Computed values

Task: estimate the r2SCAN result for CaPtInGa (Cmc21).
Answer: interband ε2 (3 eV) 12 and interband ε2 (5 eV) 5.0

Q: What does r2SCAN+rVV10 give for Ba2Au4GeSb3 (P-4m2)?
A: The interband ε2 (0.5 eV) is 66, the interband ε2 (0.75 eV) is 31, the interband ε2 (1 eV) is 23, the interband ε2 (1.25 eV) is 17, the interband ε2 (1.5 eV) is 12 and the interband ε2 (2 eV) is 15.

Task: estimate the r2SCAN result for ZrAu3Zn (C2/m).
Answer: interband ε2 (3 eV) 15 and interband ε2 (5 eV) 11

Q: What does r2SCAN give for BaCa10Mg2 (Fmmm)?
A: The interband ε2 (3 eV) is 1.8 and the interband ε2 (5 eV) is 3.1.

Q: What does r2SCAN give for Ca2LaMg5 (I4/mmm)?
A: The interband ε2 (0.5 eV) is 66, the interband ε2 (0.75 eV) is 56, the interband ε2 (1 eV) is 34, the interband ε2 (1.25 eV) is 25, the interband ε2 (1.5 eV) is 20 and the interband ε2 (2 eV) is 18.

Task: estimate the r2SCAN result for Li6CdTl5 (Immm).
Answer: interband ε2 (0.5 eV) 80, interband ε2 (0.75 eV) 46, interband ε2 (1 eV) 46, interband ε2 (1.25 eV) 32, interband ε2 (1.5 eV) 17 and interband ε2 (2 eV) 6.4

Task: estimate the r2SCAN result for SrIr6Si4 (P-6m2).
Answer: interband ε2 (0.5 eV) 32, interband ε2 (0.75 eV) 28, interband ε2 (1 eV) 24, interband ε2 (1.25 eV) 26, interband ε2 (1.5 eV) 24 and interband ε2 (2 eV) 22

Q: What does r2SCAN give for Ni6AlB2 (Immm)?
A: The interband ε2 (3 eV) is 9.1 and the interband ε2 (5 eV) is 7.6.

Q: What does r2SCAN+rVV10 give for laitakarite (Bi4Se3)?
A: The interband ε2 (3 eV) is 27 and the interband ε2 (5 eV) is 4.1.

Task: estimate the r2SCAN result for PaNiAs (P-6m2).
Answer: interband ε2 (0.5 eV) 60, interband ε2 (0.75 eV) 49, interband ε2 (1 eV) 30, interband ε2 (1.25 eV) 29, interband ε2 (1.5 eV) 17 and interband ε2 (2 eV) 23

Task: estimate the r2SCAN result for Dy5Si3B (P63/mcm).
Answer: interband ε2 (3 eV) 12 and interband ε2 (5 eV) 9.7

Q: What does r2SCAN give for Hf3TaB4 (Pm)?
A: The interband ε2 (0.5 eV) is 30, the interband ε2 (0.75 eV) is 14, the interband ε2 (1 eV) is 11, the interband ε2 (1.25 eV) is 9.9, the interband ε2 (1.5 eV) is 11 and the interband ε2 (2 eV) is 15.

Task: estimate the r2SCAN result for Sc2In3 (Fdd2).
Answer: interband ε2 (0.5 eV) 69, interband ε2 (0.75 eV) 48, interband ε2 (1 eV) 40, interband ε2 (1.25 eV) 30, interband ε2 (1.5 eV) 26 and interband ε2 (2 eV) 17

Task: estimate the r2SCAN result for SrMgIn (P4/nmm).
Answer: interband ε2 (0.5 eV) 25, interband ε2 (0.75 eV) 19, interband ε2 (1 eV) 13, interband ε2 (1.25 eV) 12, interband ε2 (1.5 eV) 21 and interband ε2 (2 eV) 21

Q: What does r2SCAN give for ScAgZn4 (P6/mmm)?
A: The interband ε2 (0.5 eV) is 80, the interband ε2 (0.75 eV) is 79, the interband ε2 (1 eV) is 45, the interband ε2 (1.25 eV) is 30, the interband ε2 (1.5 eV) is 17 and the interband ε2 (2 eV) is 13.

Q: What does r2SCAN give for IrCu2Zn8 (Immm)?
A: The interband ε2 (0.5 eV) is 43, the interband ε2 (0.75 eV) is 34, the interband ε2 (1 eV) is 50, the interband ε2 (1.25 eV) is 42, the interband ε2 (1.5 eV) is 31 and the interband ε2 (2 eV) is 17.

Task: estimate the r2SCAN result for In4Sn4Bi (I4/mmm).
Answer: interband ε2 (0.5 eV) 177, interband ε2 (0.75 eV) 107, interband ε2 (1 eV) 80, interband ε2 (1.25 eV) 50, interband ε2 (1.5 eV) 40 and interband ε2 (2 eV) 26

Q: What does r2SCAN+rVV10 give for Y2ZnSb (Amm2)?
A: The interband ε2 (3 eV) is 13 and the interband ε2 (5 eV) is 9.1.

Task: estimate the r2SCAN result for Ho3Os (Pnma).
Answer: interband ε2 (3 eV) 16 and interband ε2 (5 eV) 6.6

Task: estimate the r2SCAN result for SrZn2GaAl (I4mm).
Answer: interband ε2 (3 eV) 18 and interband ε2 (5 eV) 4.3

Q: What does r2SCAN give for MnRh3 (Pm-3m)?
A: The interband ε2 (3 eV) is 19 and the interband ε2 (5 eV) is 5.2.

Task: estimate the r2SCAN result for Pd12CuZn3 (P4/mmm).
Answer: interband ε2 (3 eV) 9.2 and interband ε2 (5 eV) 5.8

Q: What does r2SCAN give for MgPdPtZn (F-43m)?
A: The interband ε2 (3 eV) is 7.6 and the interband ε2 (5 eV) is 5.2.

Task: estimate the r2SCAN result for Zr3RhIr2Zn3 (P-62m).
Answer: interband ε2 (3 eV) 18 and interband ε2 (5 eV) 12